Calculated properties

DFT (r2SCAN) predicts that Mg3Rh3In [R-3m] has an ωp of 4.18 eV, an rms electron group velocity at EF of 6.33 ×10⁵ m/s, a ρλ of 18.6 ×10⁻¹⁶ Ω m², an ωp,min of 3.94 eV, a maximum Drude plasma frequency of 4.30 eV and a product of resistivity and electron mean free path along the most favourable axis of 17.8 ×10⁻¹⁶ Ω m².
DFT (r2SCAN) gives ZrRh4Zn2Ge [P4/mmm] an ωp of 3.22 eV, an rms electron group velocity at EF of 5.38 ×10⁵ m/s, a ρλ of 27.6 ×10⁻¹⁶ Ω m², an ωp,min of 2.89 eV, a maximum Drude plasma frequency of 3.78 eV and a product of resistivity and electron mean free path along the most favourable axis of 17.5 ×10⁻¹⁶ Ω m².
DFT (r2SCAN) gives BiRh2O5 [Pnma] an ωp of 1.87 eV, an rms electron group velocity at EF of 2.14 ×10⁵ m/s, a ρλ of 32.6 ×10⁻¹⁶ Ω m², an ωp,min of 1.18 eV, a maximum Drude plasma frequency of 2.50 eV and a product of resistivity and electron mean free path along the most favourable axis of 20.3 ×10⁻¹⁶ Ω m².
DFT (r2SCAN) gives arsenopyrite-type cobalt diantimonide an ωp of 0.97 eV, an rms electron group velocity at EF of 2.62 ×10⁵ m/s, a ρλ of 153 ×10⁻¹⁶ Ω m², an ωp,min of 0.82 eV, a maximum Drude plasma frequency of 1.18 eV and a product of resistivity and electron mean free path along the most favourable axis of 113 ×10⁻¹⁶ Ω m².